Calculated properties

HSE06 predicts that Rh₃NiB₂(1 0 0) [C2/m, no. 12] (10.9 Å film) has a theoretical band-gap energy of 0.00 eV. r2SCAN gives the (100) surface of SrCuZn2Ga [Imm2] (8.5 Å film) a WF of 3.47 eV. MS-B86bl gives a (10-11)-oriented film of IrRh₂In₄ (about 8 Å thick (on the ordered crystal's own axes), with Ga for the outermost In) a WF of 4.17 eV. HSE06 gives Ru substituting for Rh in RhBiSe [P213] (1 in 8) (remark: doubtful: it includes the strain energy of another functional's geometry) a ΔE_sub of 1.36 eV.